transition-state theory on optB88-vdW//r2SCAN+rVV10 gives the reaction Mo(NMe2)4 → C8H23MoN4* + H* (by C-H scission; Mo(NMe2)4 = tetrakis(dimethylamido)molybdenum) at a full inhibitor layer of aniline (bound by aniline → C6H6N* + ½ H2; 2.7 per nm²), less one molecule per cell, on W(110) (clean surface) (at a gas pressure of 10 Pa, in a 1.48 nm² simulation cell) (remark: not checked against measurements; an unconfirmed saddle; its electronic state is in doubt; with estimated vibrations) an Arrhenius activation energy referenced to the adsorbed state at 250 °C of 0.61 eV and a log10 k_fwd (k_fwd in s⁻¹, adsorbed reactant) at 250 °C of 2.7. transition-state theory on optB88-vdW//r2SCAN+rVV10 gives the reaction Ru(EtCp)(dmpd) → C14H19Ru* + H* (by C-H scission; Ru(EtCp)(dmpd) = (2,4-dimethylpentadienyl)(ethylcyclopentadienyl)ruthenium) at a full inhibitor layer of 3-hexyne (bound by hexyne → C6H9* + ½ H2; 2.7 per nm²), less one molecule per cell, on Cu(111) (clean surface) (at a gas pressure of 10 Pa, in a 1.48 nm² simulation cell) (remark: not checked against measurements; an unconfirmed saddle; the inhibitors move aside, over an unknown barrier; with estimated vibrations) an Arrhenius activation energy referenced to the adsorbed state at 250 °C of 1.62 eV, a log10 k_fwd (k_fwd in s⁻¹, adsorbed reactant) at 250 °C of -1.5, a log10 of the back-reaction rate constant in s⁻¹ at 250 °C of 6.6 and a lg of the reactive collision probability at the surface at 250 °C of -10.8. transition-state theory on optB88-vdW//r2SCAN+rVV10 gives the reaction N-H* + Hf(NMe2)4 → N-Hf(NMe2)3* + HNMe2 (Hf(NMe2)4 = tetrakis(dimethylamido)hafnium) at a full inhibitor layer of benzoic acid (bound by PhCOOH + NH2* → C7H5O2* + NH3; 4.3 per nm²) on a-Si₃N₄ with 4.3 NH₂/nm² and 4.3 NH/nm² (at a gas pressure of 10 Pa, in a 1.16 nm² simulation cell) (remark: not checked against measurements; from a constrained structure, not a true saddle; its edge-sharing tetrahedra may be unusually reactive; one patch of a glass that a learned potential made; the slab has a lower form; with estimated vibrations) an Arrhenius activation energy referenced to the adsorbed state at 250 °C of 8.33 eV, a log10 k_fwd (k_fwd in s⁻¹, adsorbed reactant) at 250 °C of -71.7 and a lg of the reactive collision probability at the surface at 250 °C of -82.2. transition-state theory on r2SCAN+rVV10 gives the reaction RuCp2 → C10H9Ru* + H* (by C-H scission; RuCp2 = bis(cyclopentadienyl)ruthenium) at a full inhibitor layer of bis(dimethylamino)dimethylsilane (bound by SiMe2(NMe2)2 → SiC6H17N2* + ½ H2; 1.9 per nm²), less one molecule per cell, on Ru(0001) (clean surface) (at a gas pressure of 10 Pa, in a 1.57 nm² simulation cell) (remark: not checked against measurements; from a constrained structure, not a true saddle; the top may be a constrained point on the way into the layer; with estimated vibrations) an Arrhenius activation energy referenced to the adsorbed state at 250 °C of 0.16 eV, a log10 k_fwd (k_fwd in s⁻¹, adsorbed reactant) at 250 °C of 10.9 and a log10 of the back-reaction rate constant in s⁻¹ at 250 °C of 2.4. transition-state theory on optB88-vdW//r2SCAN+rVV10 gives the reaction O-H* + HfCp(NMe2)3 → O-Hf(C5H5)(NMe2)2* + HNMe2 (HfCp(NMe2)3 = (cyclopentadienyl)tris(dimethylamido)hafnium) at a full inhibitor layer of 1,2,4-triazole (bound by triazole + OH* → C2H2N3* + H2O; 4.2 per nm²), less one molecule per cell, on a-HfO₂ (6.7 OH/nm²) (at a gas pressure of 10 Pa, in a 1.19 nm² simulation cell) (remark: not checked against measurements; a surface atom is drawn up, over an unknown barrier; from a constrained structure, not a true saddle; one patch of a glass that a learned potential made; the top may be a constrained point on the way into the layer; with estimated vibrations) an Arrhenius activation energy referenced to the adsorbed state at 250 °C of 1.28 eV, a log10 k_fwd (k_fwd in s⁻¹, adsorbed reactant) at 250 °C of -3.1, a log10 of the back-reaction rate constant in s⁻¹ at 250 °C of 2.0 and a lg of the reactive collision probability at the surface at 250 °C of -11.6. transition-state theory on HSE06-D3(BJ)//r2SCAN+rVV10 gives the reaction O-H* + MoCl5 → O-MoCl4* + HCl at a full inhibitor layer of 3-hexyne (bound by hexyne + H* → C6H11*; 2.7 per nm²), less one molecule per cell, on a-WO₃ with 4.1 OH/nm² (W native oxide model) (at a gas pressure of 10 Pa, in a 1.46 nm² simulation cell) (remark: not checked against measurements; from a constrained structure, not a true saddle; one patch of a glass that a learned potential made; the products lie above the transition state; with estimated vibrations) an Arrhenius activation energy referenced to the adsorbed state at 400 °C of 1.02 eV, a log10 k_fwd (k_fwd in s⁻¹, adsorbed reactant) at 400 °C of 6.4 and a lg of the reactive collision probability at the surface at 400 °C of -5.0. transition-state theory on rev-vdW-DF2//r2SCAN+rVV10 gives the reaction Hf(MeCp)2Me(OMe) → C14H19HfO* + H* (by C-H scission; Hf(MeCp)2Me(OMe) = methoxo(methyl)bis(methylcyclopentadienyl)hafnium) on bare TiSi₂ (C54) (001) (at a gas pressure of 10 Pa, in a 1.57 nm² simulation cell) (remark: this method missed its lab check on sticking probabilities; a lower, reacted state exists; the saddle may be that of another motion; the slab has a lower form; with estimated vibrations) an Arrhenius activation energy referenced to the adsorbed state at 250 °C of 0.22 eV, a log10 k_fwd (k_fwd in s⁻¹, adsorbed reactant) at 250 °C of 10.5, a log10 of the back-reaction rate constant in s⁻¹ at 250 °C of 6.6 and a lg of the reactive collision probability at the surface at 250 °C of 0.0. transition-state theory on optB88-vdW//r2SCAN+rVV10 gives the reaction MoO2Cl2 → MoO2Cl* + Cl* at a full inhibitor layer of butanoic acid (bound by nPrCOOH → C4H7O2* + ½ H2; 5.6 per nm²) on bare TiN(100) (1.78 nm² cell, gas at 10 Pa) (remark: not checked against measurements; from a constrained structure, not a true saddle; its electronic state is in doubt; the adsorbed precursor is ionized, so this holds only at about one per cell; with estimated vibrations) an Arrhenius activation energy referenced to the adsorbed state at 400 °C of 3.20 eV and a log10 k_fwd (k_fwd in s⁻¹, adsorbed reactant) at 400 °C of -13.4. transition-state theory on optB88-vdW//r2SCAN+rVV10 gives the reaction C2H3O2* + NH3 → AcOH + NH2* at a full inhibitor layer of acetic acid (bound by AcOH + OH* → C2H3O2* + H2O; 0.7 per nm²) on methyl-terminated amorphous SiO₂ with residual OH (2.8 Si-CH₃ and 1.4 OH per nm²), a model of SiOCH (at a gas pressure of 10 Pa, in a 1.45 nm² simulation cell) (remark: r2SCAN+rVV10 missed its lab check on layers' densities and losses; a higher saddle may lie on the way; one patch of a glass that a learned potential made; the slab may have a lower form) an Arrhenius activation energy referenced to the adsorbed state at 250 °C of 0.53 eV, a log10 k_fwd (k_fwd in s⁻¹, adsorbed reactant) at 250 °C of 7.3, a log10 of the back-reaction rate constant in s⁻¹ at 250 °C of 8.6 and a lg of the reactive collision probability at the surface at 250 °C of -7.1. transition-state theory on r2SCAN+rVV10 predicts that the reaction [C4H9S]* + Ru(EtCp)2 → EtCp* + [C4H9S]Ru(EtCp) (Ru(EtCp)2 = bis(ethylcyclopentadienyl)ruthenium) at a full inhibitor layer of butanethiol (bound by BuSH + OH* → C4H9S* + H2O; 5.5 per nm²) on hydroxyl-covered wurtzite ZnO(0001) (bridging OH coverage 5.6 nm⁻²) (at a gas pressure of 10 Pa, in a 1.44 nm² simulation cell) (remark: not checked against measurements; from a constrained structure, not a true saddle; the polar slab has an unscreened field; with estimated vibrations) has an Arrhenius activation energy referenced to the adsorbed state at 250 °C of 8.49 eV, a log10 of the forward prefactor in s⁻¹ at 250 °C, with the adsorbed state as the initial state of 13.6, a log10 k_fwd (k_fwd in s⁻¹, adsorbed reactant) at 250 °C of -68.2 and a lg of the reactive collision probability at the surface at 250 °C of -82.8. transition-state theory on ωB97M-V//r2SCAN+rVV10 gives the reaction O-H* + MoO2(acac)2 → O-MoO2(acac)* + Hacac (MoO2(acac)2 = bis(acetylacetonato)dioxomolybdenum) at a full inhibitor layer of (dimethylamino)trimethylsilane (bound by SiMe3(NMe2) + H* → SiC3H9* + C2H7N; 2.7 per nm²), less one molecule per cell, on amorphous Al2O3 with 7.2 OH per nm² (1.11 nm² cell, gas at 10 Pa) (remark: not checked against measurements; crowded by its periodic images; one patch of a glass that a learned potential made; the slab has a lower form; with estimated vibrations) an Arrhenius activation energy referenced to the adsorbed state at 250 °C of 1.01 eV and a log10 k_fwd (k_fwd in s⁻¹, adsorbed reactant) at 250 °C of 3.4.